{"formula": "tetragonal InTe", "xc": "rSCAN", "remark": "doubtful: it includes the strain energy of another functional's geometry", "energy of formation [eV per atom]": -0.4, "experiment": "formation enthalpy -17.2 kcal/mol (298 K)"}
{"formula": "cubic Al₇Nb", "sg": "Fm3̄m, cubic", "xc": "PET-OMat-S (machine-learned potential)", "energy of formation [eV per atom]": -0.1}
{"formula": "tetragonal Ru₃NbTaLa", "sg": "I4/mmm, tetragonal", "xc": "DFT-PBEsol", "energy of formation [eV per atom]": -0.2}
{"formula": "trigonal Cu₂MoTi₃", "sg": "P3̄m1, trigonal", "xc": "vdW-DF-cx", "energy of formation [eV per atom]": -0.1}
{"formula": "tetragonal Pt₃Fe₂", "sg": "I4/mmm, tetragonal", "xc": "AM05", "remark": "doubtful: it includes the strain energy of another functional's geometry", "energy of formation [eV per atom]": -0.2}
{"formula": "tetragonal AlIn₆Sb₇", "sg": "I4̄m2, tetragonal", "xc": "DFT-PBEsol", "energy of formation [eV per atom]": -0.1}
{"formula": "Sn2PtS4Se2", "sg": "C2/m", "xc": "rev-vdW-DF2", "energy of formation [eV per atom]": -0.5}
{"formula": "CaScCu2Si2", "sg": "P-3m1", "xc": "DFT-r2SCAN", "energy of formation [eV per atom]": -0.6}
{"formula": "hexagonal TeAsI", "sg": "P6₃mc, hexagonal", "xc": "rVV10", "energy of formation [eV per atom]": -0.3}
{"formula": "SrCd2O3", "sg": "Immm", "xc": "MACE-MPA-0+D3(BJ) (machine-learned potential)", "energy of formation [eV per atom]": -1.7}
{"formula": "orthorhombic BeB₂C₂", "sg": "Pnnm, orthorhombic", "xc": "RPA@r2SCAN", "energy of formation [eV per atom]": 0.0}
{"formula": "orthorhombic GaZnHf₂", "sg": "Amm2, orthorhombic", "xc": "PET-OMat-S (machine-learned potential)", "energy of formation [eV per atom]": -0.3}
{"formula": "monoclinic ordered Ba₀.₅Sr₁.₅MgP₂", "sg": "Cm, monoclinic", "xc": "DFT (LDA)", "remark": "doubtful: it includes the strain energy of another functional's geometry", "energy of formation [eV per atom]": -1.1}
{"formula": "tetragonal Ni₅SiP", "sg": "P4/mmm, tetragonal", "xc": "rMS-RPBEl", "remark": "doubtful: it includes the strain energy of another functional's geometry", "energy of formation [eV per atom]": -0.5}
{"formula": "trigonal SnInBaH", "sg": "P3m1, trigonal", "xc": "DFT-r2SCAN", "energy of formation [eV per atom]": -0.6}
{"formula": "tetragonal PtTl₂Br₄Cl₂", "sg": "I4/mmm, tetragonal", "xc": "DFT (LDA)", "remark": "doubtful: it includes the strain energy of another functional's geometry", "energy of formation [eV per atom]": -0.8}
{"formula": "monoclinic CdCu₂GeS₂Te₂", "sg": "C2, monoclinic", "xc": "DFT-HSE06", "energy of formation [eV per atom]": -0.4}
{"formula": "In3Ga2AsSb4", "sg": "R3m", "xc": "DFT (LDA)", "energy of formation [eV per atom]": -0.1}
{"formula": "rhombohedral SnMgTe₂", "sg": "R3̄m, rhombohedral", "xc": "DFT-HSE06", "energy of formation [eV per atom]": -0.6}
{"formula": "tetragonal Ag₃CaSi", "sg": "I4mm, tetragonal", "xc": "PET-OMat-S (machine-learned potential)", "energy of formation [eV per atom]": -0.2}
{"formula": "trigonal AgIr₂Ru₃", "sg": "P3m1, trigonal", "xc": "MACE-MPA-0 (machine-learned potential)", "energy of formation [eV per atom]": 0.2}
{"formula": "monoclinic MoCaO₄", "sg": "P2/c, monoclinic", "xc": "DFT-PBEsol", "remark": "doubtful: it relaxed to a cell whose proportions differ from the given one's by over 8%", "energy of formation [eV per atom]": -2.6, "experiment": "MoCaO4 (I41/a): formation enthalpy -1541.4 kJ/mol, or -2.6626 eV/atom (single crystal, 298 K)"}
{"formula": "orthorhombic NbTaHf", "sg": "Imma, orthorhombic", "xc": "DFT-r2SCAN", "energy of formation [eV per atom]": 0.1}
{"formula": "CuInCl4", "sg": "I-4", "xc": "vdW-DF3-opt2", "energy of formation [eV per atom]": -1.0}
{"formula": "monoclinic Li₃BrICl", "sg": "Cc, monoclinic", "xc": "PBEsol+D3(BJ)", "remark": "doubtful: it includes the strain energy of another functional's geometry", "energy of formation [eV per atom]": -1.7}
{"formula": "monoclinic ScYLi₂SeS₃", "sg": "Pm, monoclinic", "xc": "DFT-PBEsol", "energy of formation [eV per atom]": -1.8}
{"formula": "hexagonal GaZnCa", "sg": "P6₃/mmc, hexagonal", "xc": "DFT-HSE06", "energy of formation [eV per atom]": -0.4}
{"formula": "Hf2GaC", "sg": "R-3m", "xc": "optB86b-vdW", "energy of formation [eV per atom]": -0.8}
{"formula": "Hf3Te2SH3Br3", "sg": "Cm", "xc": "MACE-MPA-0+D3(BJ) (machine-learned potential)", "energy of formation [eV per atom]": -1.2}
{"formula": "tetragonal ZrCu₄Te₄", "sg": "I4̄2m, tetragonal", "xc": "r2SCAN+SOC", "energy of formation [eV per atom]": -0.4}
{"formula": "tetragonal In₂TaTi₃", "sg": "P4/mmm, tetragonal", "xc": "DFT-PBEsol", "energy of formation [eV per atom]": -0.2}
{"formula": "Zr3VC2N2", "sg": "P-6m2", "xc": "DFT-PBEsol", "energy of formation [eV per atom]": -1.2}